Calculated properties

- In2P12N21 in C2/m, temperature: 300, mass of: In, mass: 24.3: Boltzmann equation in r2SCAN, with In's mass set to 24.3 mean width of the phonons, as a share of their frequency, at 300 K by the Boltzmann equation in r2SCAN, with one element's mass changed 1.12 %, share of the lattice thermal conductivity that is tunnelling between modes at 300 K by the Boltzmann equation in r2SCAN, with one element's mass changed 7.65 %, share of the heat-carrying phonons' scattering that is by four-phonon collisions at 300 K by the Boltzmann equation in r2SCAN, with one element's mass changed 8.0 %, free path beyond which half of the heat is carried at 300 K by the Boltzmann equation in r2SCAN, with one element's mass changed 118.4 nm
- CoZn3S4 in I-42m, temperature: 300, mass of: Co, mass: 112.4: Boltzmann equation in r2SCAN, with Co's mass set to 112.4 mean width of the phonons, as a share of their frequency, at 300 K by the Boltzmann equation in r2SCAN, with one element's mass changed 1.16 %, share of the lattice thermal conductivity that is tunnelling between modes at 300 K by the Boltzmann equation in r2SCAN, with one element's mass changed 0.34 %, share of the heat-carrying phonons' scattering that is by four-phonon collisions at 300 K by the Boltzmann equation in r2SCAN, with one element's mass changed 22.5 %, free path beyond which half of the heat is carried at 300 K by the Boltzmann equation in r2SCAN, with one element's mass changed 418.9 nm
- NiBiPb6TlSi6O21 in R3c, temperature: 300, mass of: Tl, mass: 39.0: Boltzmann equation in r2SCAN, with Tl's mass set to 39 mean width of the phonons, as a share of their frequency, at 300 K by the Boltzmann equation in r2SCAN, with one element's mass changed 5.52 %, share of the lattice thermal conductivity that is tunnelling between modes at 300 K by the Boltzmann equation in r2SCAN, with one element's mass changed 60.46 %, share of the heat-carrying phonons' scattering that is by four-phonon collisions at 300 K by the Boltzmann equation in r2SCAN, with one element's mass changed 17.8 %, free path beyond which half of the heat is carried at 300 K by the Boltzmann equation in r2SCAN, with one element's mass changed 12.2 nm
- spinel magnesium chromite, temperature: 300, mass of: Cr, mass: 27.0: Boltzmann equation in r2SCAN, with Cr's mass set to 27 mean width of the phonons, as a share of their frequency, at 300 K by the Boltzmann equation in r2SCAN, with one element's mass changed 0.36 %, share of the lattice thermal conductivity that is tunnelling between modes at 300 K by the Boltzmann equation in r2SCAN, with one element's mass changed 1.82 %, share of the heat-carrying phonons' scattering that is by four-phonon collisions at 300 K by the Boltzmann equation in r2SCAN, with one element's mass changed 4.2 %, free path beyond which half of the heat is carried at 300 K by the Boltzmann equation in r2SCAN, with one element's mass changed 160.9 nm
- CrSiS3 in R-3, temperature: 300, mass of: Cr, mass: 27.0: Boltzmann equation in r2SCAN+rVV10, with Cr's mass set to 27 mean width of the phonons, as a share of their frequency, at 300 K by the Boltzmann equation in r2SCAN, with one element's mass changed 0.45 %, share of the lattice thermal conductivity that is tunnelling between modes at 300 K by the Boltzmann equation in r2SCAN, with one element's mass changed 0.46 %, share of the heat-carrying phonons' scattering that is by four-phonon collisions at 300 K by the Boltzmann equation in r2SCAN, with one element's mass changed 3.4 %, free path beyond which half of the heat is carried at 300 K by the Boltzmann equation in r2SCAN, with one element's mass changed 146.4 nm
- Cu3NiPd2O6 in Pmna, temperature: 300, mass of: Pd, mass: 60.0: Boltzmann equation in r2SCAN, with Pd's mass set to 60 mean width of the phonons, as a share of their frequency, at 300 K by the Boltzmann equation in r2SCAN, with one element's mass changed 0.56 %, share of the lattice thermal conductivity that is tunnelling between modes at 300 K by the Boltzmann equation in r2SCAN, with one element's mass changed 1.82 %, share of the heat-carrying phonons' scattering that is by four-phonon collisions at 300 K by the Boltzmann equation in r2SCAN, with one element's mass changed 7.7 %, free path beyond which half of the heat is carried at 300 K by the Boltzmann equation in r2SCAN, with one element's mass changed 152.4 nm
- CoBe3Se4 in P-43m, temperature: 300, mass of: Co, mass: 65.4: Boltzmann equation in r2SCAN, with Co's mass set to 65.4 mean width of the phonons, as a share of their frequency, at 300 K by the Boltzmann equation in r2SCAN, with one element's mass changed 0.38 %, share of the lattice thermal conductivity that is tunnelling between modes at 300 K by the Boltzmann equation in r2SCAN, with one element's mass changed 0.61 %, share of the heat-carrying phonons' scattering that is by four-phonon collisions at 300 K by the Boltzmann equation in r2SCAN, with one element's mass changed 5.9 %, free path beyond which half of the heat is carried at 300 K by the Boltzmann equation in r2SCAN, with one element's mass changed 143.0 nm
- Cs2Al2CH2Te3 in P2/c, temperature: 300, mass of: Te, mass: 32.0: Boltzmann equation in r2SCAN, with Te's mass set to 32 mean width of the phonons, as a share of their frequency, at 300 K by the Boltzmann equation in r2SCAN, with one element's mass changed 11.69 %
- MgEuSr2Si2O8 in P2_1/c, temperature: 300, mass of: Eu, mass: 87.6: Boltzmann equation in r2SCAN, with Eu's mass set to 87.6 mean width of the phonons, as a share of their frequency, at 300 K by the Boltzmann equation in r2SCAN, with one element's mass changed 3.72 %, share of the lattice thermal conductivity that is tunnelling between modes at 300 K by the Boltzmann equation in r2SCAN, with one element's mass changed 41.78 %, share of the heat-carrying phonons' scattering that is by four-phonon collisions at 300 K by the Boltzmann equation in r2SCAN, with one element's mass changed 18.7 %, free path beyond which half of the heat is carried at 300 K by the Boltzmann equation in r2SCAN, with one element's mass changed 2.9 nm
- Pr3Ca2As4Br in R-3m, temperature: 300, mass of: Ca, mass: 173.0: Boltzmann equation in r2SCAN+rVV10, with Ca's mass set to 173 mean width of the phonons, as a share of their frequency, at 300 K by the Boltzmann equation in r2SCAN, with one element's mass changed 1.07 %, share of the lattice thermal conductivity that is tunnelling between modes at 300 K by the Boltzmann equation in r2SCAN, with one element's mass changed 3.17 %, share of the heat-carrying phonons' scattering that is by four-phonon collisions at 300 K by the Boltzmann equation in r2SCAN, with one element's mass changed 20.6 %, free path beyond which half of the heat is carried at 300 K by the Boltzmann equation in r2SCAN, with one element's mass changed 17.8 nm
- BeAlB in F-43m, temperature: 300, grain: 20, mass of: Al, mass: 120.0: Boltzmann equation in r2SCAN+rVV10, with Al's mass set to 120 mean width of the phonons, as a share of their frequency, at 300 K by the Boltzmann equation in r2SCAN, with one element's mass changed 1.44 %, share of the lattice thermal conductivity that is tunnelling between modes at 300 K by the Boltzmann equation in r2SCAN, with one element's mass changed 1.06 %, share of the heat-carrying phonons' scattering that is by four-phonon collisions at 300 K by the Boltzmann equation in r2SCAN, with one element's mass changed 7.9 %, free path beyond which half of the heat is carried at 300 K by the Boltzmann equation in r2SCAN, with one element's mass changed 83.1 nm
- Ta3CeS6 in P6_322, temperature: 300, mass of: S, mass: 79.0: Boltzmann equation in r2SCAN, with S's mass set to 79 mean width of the phonons, as a share of their frequency, at 300 K by the Boltzmann equation in r2SCAN, with one element's mass changed 0.49 %, share of the lattice thermal conductivity that is tunnelling between modes at 300 K by the Boltzmann equation in r2SCAN, with one element's mass changed 1.54 %, share of the heat-carrying phonons' scattering that is by four-phonon collisions at 300 K by the Boltzmann equation in r2SCAN, with one element's mass changed 3.0 %, free path beyond which half of the heat is carried at 300 K by the Boltzmann equation in r2SCAN, with one element's mass changed 58.6 nm
- K2Ge2S5·H2O in P1, temperature: 300, mass of: H, mass: 16.0: Boltzmann equation in r2SCAN, with H's mass set to 16 mean width of the phonons, as a share of their frequency, at 300 K by the Boltzmann equation in r2SCAN, with one element's mass changed 17.99 %
- AgAuInAlTe4 in I-4, temperature: 300, mass of: Au, mass: 107.9: Boltzmann equation in r2SCAN+rVV10, with Au's mass set to 107.9 mean width of the phonons, as a share of their frequency, at 300 K by the Boltzmann equation in r2SCAN, with one element's mass changed 10.7 %
- TlHfO5As in Pna2_1, temperature: 300, mass of: Hf, mass: 47.9: Boltzmann equation in r2SCAN, with Hf's mass set to 47.9 mean width of the phonons, as a share of their frequency, at 300 K by the Boltzmann equation in r2SCAN, with one element's mass changed 5.40 %, share of the lattice thermal conductivity that is tunnelling between modes at 300 K by the Boltzmann equation in r2SCAN, with one element's mass changed 66.84 %, share of the heat-carrying phonons' scattering that is by four-phonon collisions at 300 K by the Boltzmann equation in r2SCAN, with one element's mass changed 17.2 %, free path beyond which half of the heat is carried at 300 K by the Boltzmann equation in r2SCAN, with one element's mass changed 0.9 nm